Calculated properties

| Compound | Symmetry | Case | Theory | Remark | Formation energy [eV/atom] | experiment |
|---|---|---|---|---|---|---|
| Li3NpO4 | Fmmm | - | SevenNet-l3i5 (machine-learned potential) | - | -2.47 | - |
| ScSCl | Pmmn | - | RPA@r2SCAN | - | -2.32 | - |
| Sc2GeSe | Fmmm, #69 | - | r2SCAN | - | -1.44 | - |
| Pt2PdSe6 | P-31m | P-31m order with 33% unlike pairs | LDA | doubtful: it includes the strain energy of another functional's geometry | -0.37 | - |
| Cu2InSb | P2_1/m, #11 | - | HSE06 | doubtful: it includes the strain energy of another functional's geometry | 0.00 | - |
| InAuNi2 | P4/mmm, #123 | - | SCAN+rVV10 | - | -0.13 | - |
| NaC | I4_1/acd, #142 | - | LAK | doubtful: it includes the strain energy of another functional's geometry | 0.01 | formation enthalpy = 4.1 kcal/mol for Na2C2 |
| Sc4CSb2 | I4/mmm, #139 | - | OFR2 | - | -0.96 | - |
| IrCo3Mo4 | Pmm2, #25 | - | SCAN | doubtful: it includes the strain energy of another functional's geometry | 0.02 | - |
| Rh2MnTi | P4/mmm, #123 | - | r2SCAN | not the ground state; doubtful: it relaxed to a cell whose proportions differ from the given one's by over 8% | -0.74 | - |
| Nb3VAu2 | P-1 | - | MS-B86bl | doubtful: it includes the strain energy of another functional's geometry | -0.15 | - |
| Ag2Nb3 | P6_3/mmc, #194 | - | revTPSS | doubtful: it includes the strain energy of another functional's geometry | 0.88 | - |
| TiCo2Al5 | P2/m | - | rMS-RPBEl | - | -0.19 | - |
| Sc5Co4Pd | P4/mmm | - | LDA | doubtful: it includes the strain energy of another functional's geometry | -0.49 | - |
| Li3SO4F | P-43m, #215 | - | SevenNet-l3i5 (machine-learned potential) | - | -2.05 | - |
| GeTi4C4Sn | I-4 | - | HSE06 | doubtful: it includes the strain energy of another functional's geometry | 0.08 | - |